Simulation summary

formula & symmetry & case & functional & remark & result \\
\hline
triclinic C₁₆H₁₂MnN₂O₄ & P1̄, triclinic & - & r2SCAN+rVV10 and HSE06 & - & frequency ω of the strongest infrared-active mode 1551 cm^-1; maximum IR mode intensity 2606 km/mol; total integrated IR intensity 7356 km/mol; ωLO,max 3201 cm^-1 \\
triclinic NbS₂Br₂ & P1̄, triclinic & absolute temperature 600 K & r2SCAN+rVV10 & - & κL along a 3.6 W m-1 K-1; b-direction phonon thermal conductivity kph 3.5 W m-1 K-1; lattice thermal conductivity along [001] 0.99 W m-1 K-1 \\
orthorhombic ThAs₂ & Pnma, orthorhombic & - & r2SCAN + SOC & The undoped crystal's own electrons and holes change the coefficient by 10 μV/K or more up to 10²⁰ per cm³ at 300 K, up to 10²⁰ at 600 K and up to 10²⁰ at 900 K, and the second set's often at heavier doping and lower temperature too. Those values hang on the overlap, and on giving electrons and holes the same relaxation time. r2SCAN can close a real gap. HSE06 gives these bands no gap & undoped conductivity σ divided by scattering time τ at 300 K 11 ×10¹⁸ per Ω m s; undoped conductivity σ divided by scattering time τ at 600 K 15 ×10¹⁸ per Ω m s; undoped conductivity σ divided by scattering time τ at 900 K 19 ×10¹⁸ per Ω m s \\
tetragonal GdCsTe₄ & P4/nbm, tetragonal & - & r2SCAN+rVV10 and PBEsol & - & low-frequency dielectric constant 14.0 \\
Ba2Ca2P2Se & I4/mmm & - & HSE06 + SOC & - & Seebeck coefficient S (undoped, DOS scattering, 600 K) -707 μV/K; Seebeck coefficient S (undoped, DOS scattering, 900 K) -488 μV/K \\
monoclinic V₂CdO₆ & C2/m, monoclinic & valence-band holes & HSE06 + SOC & - & Seebeck coefficient at 600 K and a carrier concentration of 1e+18 cm⁻³ 841 μV/K; Seebeck coefficient at 600 K and a carrier concentration of 1e+19 cm⁻³ 642 μV/K; Seebeck coefficient at 600 K and a carrier concentration of 1e+20 cm⁻³ 444 μV/K; Seebeck coefficient at 600 K and a carrier concentration of 1e+21 cm⁻³ 245 μV/K \\
SrSbO2Cl & Cmcm & at 300 K & r2SCAN meta-GGA & - & median vg of heat-carrying phonons along the direction of lowest κ 1.7 km/s; median phonon scattering time for heat-carrying modes in the direction of poorest heat conduction 15 ps \\
MgBeSi2P4 & I-4 & - & r2SCAN meta-GGA & - & electronic part of the relative permittivity (εel) 8.33; ionic permittivity 1.87; optical refractive index 2.89; linear birefringence 0.049; normal-incidence reflectance below the band gap 0.236; electronic polarizability volume 25.4 Å³ per formula unit \\
monoclinic V₂HfF₈ & C2/m, monoclinic & absolute temperature 600 K & r2SCAN+U & - & phonon thermal conductivity 2.5 W m-1 K-1; κ_lat without phonon-isotope scattering 2.5 W m-1 K-1; lattice thermal conductivity at a grain size of 100 nm 2.2 W m-1 K-1; phonon thermal diffusivity 0.84 mm²/s; heat capacity at constant volume (Cv) 2.99 MJ/(m³ K); anharmonic phonon line width in % of frequency (heat-capacity-weighted average) 6.8 \\
monoclinic SnSe₂O₆ & P2₁/c, monoclinic & electrons as charge carriers & HSE06 + SOC & - & Seebeck coefficient at 900 K and a carrier concentration of 1e+18 cm⁻³ -693 μV/K; Seebeck coefficient at 900 K and a carrier concentration of 1e+19 cm⁻³ -495 μV/K; Seebeck coefficient at 900 K and a carrier concentration of 1e+20 cm⁻³ -298 μV/K; Seebeck coefficient at 900 K and a carrier concentration of 1e+21 cm⁻³ -114 μV/K \\
cubic PtYSb & F4̄3m, cubic & - & r2SCAN meta-GGA & signs depend on the cell's orientation & piezoelectric constant d14 6.7 pC/N \\
tetragonal RbO₂H₂F & P4̄2₁m, tetragonal & - & r2SCAN meta-GGA & without LO-TO splitting & highest phonon wavenumber at q = 0 (without LO–TO splitting) 3162 cm^-1 \\
monoclinic TiRb₂Si₆O₁₅ & Cc, monoclinic & - & r2SCAN meta-GGA & - & low-frequency dielectric constant 7.4 \\
tetragonal ZnErAsO & P4/nmm, tetragonal & valence-band holes & HSE06 hybrid DFT & - & Seebeck coefficient at 300 K and a carrier concentration of 1e+18 cm⁻³ 607 μV/K; Seebeck coefficient at 300 K and a carrier concentration of 1e+19 cm⁻³ 409 μV/K; Seebeck coefficient at 300 K and a carrier concentration of 1e+20 cm⁻³ 216 μV/K; Seebeck coefficient at 300 K and a carrier concentration of 1e+21 cm⁻³ 64 μV/K \\
rhombohedral InSc₃S₆ & R3, rhombohedral & valence-band holes & r2SCAN + SOC & - & Seebeck coefficient at 300 K and a carrier concentration of 1e+18 cm⁻³ 493 μV/K; Seebeck coefficient at 300 K and a carrier concentration of 1e+19 cm⁻³ 303 μV/K; Seebeck coefficient at 300 K and a carrier concentration of 1e+20 cm⁻³ 156 μV/K; Seebeck coefficient at 300 K and a carrier concentration of 1e+21 cm⁻³ 78 μV/K \\
rhombohedral MnTiS₃O₁₂ & R3c, rhombohedral & - & r2SCAN+U and HSE06 & - & ωLO,max 1307 cm^-1 \\
hexagonal Re₃Ba₅O₁₅Cl & P6₃cm, hexagonal & absolute temperature 300 K & r2SCAN meta-GGA & - & κL along a 0.71 W m-1 K-1; b-direction phonon thermal conductivity kph 0.71 W m-1 K-1; lattice thermal conductivity along [001] 0.87 W m-1 K-1 \\
rhombohedral Al₂SrAs₂O₇ & R32, rhombohedral & - & r2SCAN meta-GGA & - & largest longitudinal component of the piezoelectric stress tensor in any direction 0.32 C/m²; largest longitudinal piezoelectric charge coefficient 4.4 pC/N; largest shear piezoelectric modulus d 9.2 pC/N; magnitude of the piezoelectric charge constant under hydrostatic pressure 0.0 pC/N; maximum g33 over all directions 62.4 mV m/N; highest thickness coupling coefficient k_t² 1.0 % \\
tetragonal Sn₃AuBa & I4mm, tetragonal & - & r2SCAN meta-GGA & - & root-mean-square displacement of Ba along one axis at 298 K 0.127 Å; root-mean-square displacement of Au along one axis at 298 K 0.120 Å; root-mean-square displacement of Sn along one axis at 298 K 0.111 Å \\
MgTe & R-3m & at 300 K & r2SCAN+rVV10 & - & median vg of heat-carrying phonons along the direction of lowest κ 0.82 km/s; median phonon scattering time for heat-carrying modes in the direction of poorest heat conduction 49 ps \\
orthorhombic PtBa₃Se₂ & Immm, orthorhombic & absolute temperature 600 K & r2SCAN+rVV10 & - & cubic anharmonic force as a percentage of the harmonic force at classical thermal displacements 28; percentage share of four-phonon interactions in the scattering of heat-conducting phonons 19; percentage of κ_lat carried by phonon coherences 8 \\
cubic ordered Mg₀.₂₅Zn₀.₇₅Se & P4̄3m, cubic & - & r2SCAN meta-GGA & - & hole Fröhlich coupling constant 1.1; dimensionless Fröhlich coupling strength for conduction electrons 0.47 \\
monoclinic AlNbP₂O₁₂S & Cc, monoclinic & - & r2SCAN meta-GGA & without LO-TO splitting & highest phonon wavenumber at q = 0 (without LO–TO splitting) 1358 cm^-1 \\
tetragonal BiIn & P4/nmm, tetragonal & - & r2SCAN+rVV10 & without LO-TO splitting & highest phonon wavenumber at q = 0 (without LO–TO splitting) 135 cm^-1 \\
trigonal ReNa₃O₅ & P3₁21, trigonal & - & r2SCAN meta-GGA & - & frequency ω of the strongest infrared-active mode 714 cm^-1; maximum IR mode intensity 1119 km/mol; total integrated IR intensity 4244 km/mol; ωLO,max 894 cm^-1 \\
orthorhombic SmO₂H₂Cl & Pnma, orthorhombic & electrons as charge carriers & r2SCAN + SOC & - & Seebeck coefficient at 300 K and a carrier concentration of 1e+18 cm⁻³ -491 μV/K; Seebeck coefficient at 300 K and a carrier concentration of 1e+19 cm⁻³ -296 μV/K; Seebeck coefficient at 300 K and a carrier concentration of 1e+20 cm⁻³ -128 μV/K; Seebeck coefficient at 300 K and a carrier concentration of 1e+21 cm⁻³ -35 μV/K \\
LiNb13O33 & C2/m & - & HSE06 hybrid DFT & - & electronic part of the relative permittivity (εel) 4.51; optical refractive index 2.12; linear birefringence 0.102; normal-incidence reflectance below the band gap 0.129; electronic polarizability volume 85.1 Å³ per formula unit \\
monoclinic Tl₄O₃ & P2₁/m, monoclinic & - & HSE06 + SOC & - & largest principal value of the undoped σ/τ tensor at 600 K 7.8e-05 ×10¹⁸ per Ω m s; largest principal value of the undoped σ/τ tensor at 900 K 0.0072 ×10¹⁸ per Ω m s; second-largest principal value of intrinsic σ/τ at 600 K 5.6e-05 ×10¹⁸ per Ω m s; second-largest principal value of intrinsic σ/τ at 900 K 0.0051 ×10¹⁸ per Ω m s; smallest eigenvalue of the σ/τ tensor at zero doping and 600 K 5e-05 ×10¹⁸ per Ω m s; smallest eigenvalue of the σ/τ tensor at zero doping and 900 K 0.0050 ×10¹⁸ per Ω m s \\
monoclinic MoNaP₂O₇ & P2₁/c, monoclinic & - & r2SCAN+U and HSE06 & - & frequency ω of the strongest infrared-active mode 1082 cm^-1; maximum IR mode intensity 1448 km/mol; total integrated IR intensity 8546 km/mol; ωLO,max 1272 cm^-1 \\
zircon-type TaBO₄ & - & - & r2SCAN meta-GGA & - & mean onsite force constant of the tantalum atoms 572 N/m; mean onsite force constant of the boron atoms 450 N/m; mean onsite force constant of the oxygen atoms 353 N/m \\
tetragonal PdFeZr₂Sb₂ & I4̄2d, tetragonal & electrons as charge carriers & HSE06 + SOC & - & Seebeck coefficient at 600 K and a carrier concentration of 1e+18 cm⁻³ -626 μV/K; Seebeck coefficient at 600 K and a carrier concentration of 1e+19 cm⁻³ -428 μV/K; Seebeck coefficient at 600 K and a carrier concentration of 1e+20 cm⁻³ -238 μV/K; Seebeck coefficient at 600 K and a carrier concentration of 1e+21 cm⁻³ -95 μV/K \\
tetragonal PdTa & P4/nmm, tetragonal & - & r2SCAN meta-GGA & - & frequency-pressure slope of the highest phonon mode 1.4 cm-1/GPa; Gruneisen parameter of the highest phonon mode 1.51; γ_min for phonon modes with ω ≥ 50 cm-1 1.51; bulk modulus of elasticity 220 GPa \\